At the DFT-PBE level, ZrCoSi (space group #62) shows an E_f of -0.87 eV per atom.

According to DFT-PBEsol, CrTiN₂ (space group #194) has an E_f of -1.11 eV per atom.

At the DFT (LDA) level, WMoS₂Se₂ (space group #156) (remark: doubtful: it includes the strain energy of another functional's geometry) shows an E_f of -0.85 eV per atom.

According to PBE+U, Bi₂Ni₂Ga₂O₉ (space group #55) has an E_f of -1.61 eV per atom.

According to DFT-PBEsol, AgZn₂GaS₄ (space group #31) has an E_f of -0.66 eV per atom.

According to MACE-MPA-0 (machine-learned potential), Si4C3Ge (space group P-43m) has an E_f of 0.15 eV per atom.

At the DFT-PBEsol level, Ca₃Ag₃AsP₂ (space group #143) shows an E_f of -0.81 eV per atom.

At the LAK level, Ga₆P₄SbAs (space group #6) (remark: doubtful: it includes the strain energy of another functional's geometry) shows an E_f of -0.45 eV per atom.

At the DFT-r2SCAN level, K₂BiNbO₆ (space group #225) shows an E_f of -1.97 eV per atom.

At the MACE-MPA-0 (machine-learned potential) level, Ag₂Li₂Cl₃Br (space group #25) shows an E_f of -1.15 eV per atom.

According to DFT-PBE, GaAlAsSb (space group #160) has an E_f of -0.24 eV per atom.

According to DFT (LDA), PdPtZn₂ (space group #123) (remark: doubtful: it includes the strain energy of another functional's geometry) has an E_f of -0.51 eV per atom.